Simulation summary

formula; case; method; remark; result
α-cristobalite SiO2(101) with 4.9 single silanols per nm²; "band of the O-H stretch of hydrogen-bonded OH bonded to Si (the higher in wavenumber of 2 such; one mode per cell) at the reacting site after the step Si-O-H* + HfCl4 → Si-O-HfCl3* + HCl (earlier: SiCl4 binds at O-H and loses Cl as HCl, then H2O replaces the grafted group's Cl with OH, releasing HCl (three times)), 1.6 nm² cell"; rev-vdW-DF2; "not checked against measurements; the product may have lower forms"; out-of-plane IR intensity per cell 130 km/mol
F diffusion along the Σ5 (210)[001] symmetric tilt grain boundary in fcc Ir; -; PBEsol; the same calculation in r2SCAN missed its lab check; "E_m of the F–vacancy complex on Ir sites, ∥ [001] 1.88 eV; E_m of the F–vacancy complex on Ir sites, ∥ [12̄0] 2.08 eV; E_m(F_i) along [001] 1.17 eV; E_m(F_i) along [12̄0] 1.25 eV"
Cl-for-O substitution in amorphous In-Zn oxide with 1 In to every 1 Zn; 3-fold O site, pre-defect bonds to In of 2.08/2.12/2.15 Å; DD-PBE0; "a learned potential made the glass; not checked against measurements; one site in one model; one of its charges may have a lower form; may include the glass's own relaxation; includes a lasting rearrangement of the glass"; (+1/-1) CTL below the CBM -0.41 eV
bare monoclinic HfO2(001); "surface O atom (bonded to 2 Hf, and to Mo of the adsorbate; 0.5 Å above the adsorbate-free surface's top heavy atom) beside reacted MoF6 (split into F4Mo (on Hf and O) and 2 × F (on Hf)), coverage 0.95 per nm²"; r2SCAN on r2SCAN+rVV10 geometries; "the surface is metastable, as it has a lower form; other products may be lower"; net Bader charge of the oxygen atom in the ground state -1.00 e